* amorphous Si oxynitride with 29% N: r²SCAN+rVV10 (remark: a learned potential made the glass; the cells have voids; this method failed its lab check; its conductivities tend to be low) thermal conductivity at 100 K from Allen-Feldman theory 0.424 W/mK, thermal conductivity at 150 K from Allen-Feldman theory 0.626 W/mK, thermal conductivity at 200 K from Allen-Feldman theory 0.773 W/mK, thermal conductivity at 250 K from Allen-Feldman theory 0.881 W/mK, thermal conductivity at 400 K from Allen-Feldman theory 1.08 W/mK, thermal conductivity at 500 K from Allen-Feldman theory 1.15 W/mK
* Hf-Al-Ta-O glass (cation ratio Hf:Al:Ta = 46:29:25): r²SCAN+rVV10 (remark: a learned potential made the glass; this method failed its lab check; its conductivities tend to be low) thermal conductivity at 600 K from Allen-Feldman theory 0.966 W/mK
* amorphous Ge40In14Se46: r²SCAN+rVV10 (remark: a learned potential made the glass; this method failed its lab check; its conductivities tend to be low) thermal conductivity at 100 K from Allen-Feldman theory 0.194 W/mK, thermal conductivity at 150 K from Allen-Feldman theory 0.208 W/mK, thermal conductivity at 200 K from Allen-Feldman theory 0.214 W/mK, thermal conductivity at 250 K from Allen-Feldman theory 0.217 W/mK, thermal conductivity at 400 K from Allen-Feldman theory 0.221 W/mK, thermal conductivity at 500 K from Allen-Feldman theory 0.222 W/mK
* Si-Al-Mg-O glass (cation ratio Si:Al:Mg = 56:36:8): r²SCAN+rVV10 (remark: a learned potential made the glass; this method failed its lab check; its conductivities tend to be low) thermal conductivity at 100 K from Allen-Feldman theory 0.471 W/mK, thermal conductivity at 150 K from Allen-Feldman theory 0.679 W/mK, thermal conductivity at 200 K from Allen-Feldman theory 0.827 W/mK, thermal conductivity at 250 K from Allen-Feldman theory 0.934 W/mK, thermal conductivity at 400 K from Allen-Feldman theory 1.12 W/mK, thermal conductivity at 500 K from Allen-Feldman theory 1.19 W/mK
* germanium-selenium-sulfur glass (25 at.% Ge, 70 at.% Se and 5 at.% S): r²SCAN+rVV10 (remark: a learned potential made the glass; this method failed its lab check; its conductivities tend to be low) thermal conductivity at 600 K from Allen-Feldman theory 0.134 W/mK
* Mg-Al-B-Si-O glass (cation ratio Mg:Al:B:Si = 44:34:14:8): r²SCAN+rVV10 (remark: a learned potential made the glass; this method failed its lab check; its conductivities tend to be low) thermal conductivity at 100 K from Allen-Feldman theory 0.547 W/mK, thermal conductivity at 150 K from Allen-Feldman theory 0.826 W/mK, thermal conductivity at 200 K from Allen-Feldman theory 1.02 W/mK, thermal conductivity at 250 K from Allen-Feldman theory 1.16 W/mK, thermal conductivity at 400 K from Allen-Feldman theory 1.37 W/mK, thermal conductivity at 500 K from Allen-Feldman theory 1.44 W/mK
* arsenic-tellurium-selenium-sulfur glass (20 at.% As, 60 at.% Te, 7 at.% Se and 13 at.% S): r²SCAN+rVV10 (remark: a learned potential made the glass; this method failed its lab check; its conductivities tend to be low) thermal conductivity at 600 K from Allen-Feldman theory 0.137 W/mK
* amorphous Ge50Si14Se36: r²SCAN+rVV10 (remark: a learned potential made the glass; this method failed its lab check; its conductivities tend to be low) thermal conductivity at 100 K from Allen-Feldman theory 0.205 W/mK, thermal conductivity at 150 K from Allen-Feldman theory 0.223 W/mK, thermal conductivity at 200 K from Allen-Feldman theory 0.232 W/mK, thermal conductivity at 250 K from Allen-Feldman theory 0.236 W/mK, thermal conductivity at 400 K from Allen-Feldman theory 0.240 W/mK, thermal conductivity at 500 K from Allen-Feldman theory 0.242 W/mK
* amorphous Hf53Zr47 oxynitride with 25% N: r²SCAN+rVV10 (remark: a learned potential made the glass; this method failed its lab check; its conductivities tend to be low) thermal conductivity at 100 K from Allen-Feldman theory 0.426 W/mK, thermal conductivity at 150 K from Allen-Feldman theory 0.594 W/mK, thermal conductivity at 200 K from Allen-Feldman theory 0.719 W/mK, thermal conductivity at 250 K from Allen-Feldman theory 0.810 W/mK, thermal conductivity at 400 K from Allen-Feldman theory 0.954 W/mK, thermal conductivity at 500 K from Allen-Feldman theory 0.998 W/mK
* germanium-sulfur glass (36 at.% Ge and 64 at.% S): r²SCAN+rVV10 (remark: a learned potential made the glass; this method failed its lab check; its conductivities tend to be low) thermal conductivity at 600 K from Allen-Feldman theory 0.249 W/mK
* ITO glass (In:Sn = 55:45): r²SCAN+rVV10 (remark: a learned potential made the glass; this method failed its lab check; its conductivities tend to be low) thermal conductivity at 100 K from Allen-Feldman theory 0.439 W/mK, thermal conductivity at 150 K from Allen-Feldman theory 0.578 W/mK, thermal conductivity at 200 K from Allen-Feldman theory 0.675 W/mK, thermal conductivity at 250 K from Allen-Feldman theory 0.743 W/mK, thermal conductivity at 400 K from Allen-Feldman theory 0.849 W/mK, thermal conductivity at 500 K from Allen-Feldman theory 0.881 W/mK
* Hf-Al-Mg-O glass (cation ratio Hf:Al:Mg = 57:24:19): r²SCAN+rVV10 (remark: a learned potential made the glass; this method failed its lab check; its conductivities tend to be low) thermal conductivity at 600 K from Allen-Feldman theory 1.04 W/mK
* germanium-silicon-antimony-sulfur glass (50 at.% Ge, 7 at.% Si, 13 at.% Sb and 30 at.% S): r²SCAN+rVV10 (remark: a learned potential made the glass; this method failed its lab check; its conductivities tend to be low) thermal conductivity at 100 K from Allen-Feldman theory 0.197 W/mK, thermal conductivity at 150 K from Allen-Feldman theory 0.216 W/mK, thermal conductivity at 200 K from Allen-Feldman theory 0.224 W/mK, thermal conductivity at 250 K from Allen-Feldman theory 0.228 W/mK, thermal conductivity at 400 K from Allen-Feldman theory 0.233 W/mK, thermal conductivity at 500 K from Allen-Feldman theory 0.234 W/mK
* antimony-tellurium-selenium glass (9 at.% Sb, 54 at.% Te and 37 at.% Se): r²SCAN+rVV10 (remark: a learned potential made the glass; this method failed its lab check; its conductivities tend to be low) thermal conductivity at 100 K from Allen-Feldman theory 0.135 W/mK, thermal conductivity at 150 K from Allen-Feldman theory 0.140 W/mK, thermal conductivity at 200 K from Allen-Feldman theory 0.142 W/mK, thermal conductivity at 250 K from Allen-Feldman theory 0.143 W/mK, thermal conductivity at 400 K from Allen-Feldman theory 0.144 W/mK, thermal conductivity at 500 K from Allen-Feldman theory 0.144 W/mK
* Zn-In-Al-O glass (cation ratio Zn:In:Al = 49:39:12): r²SCAN+rVV10 (remark: a learned potential made the glass; this method failed its lab check; its conductivities tend to be low) thermal conductivity at 600 K from Allen-Feldman theory 0.820 W/mK
* HZO glass (Hf:Zr = 55:45): r²SCAN+rVV10 (remark: a learned potential made the glass; this method failed its lab check; its conductivities tend to be low) thermal conductivity at 600 K from Allen-Feldman theory 1.03 W/mK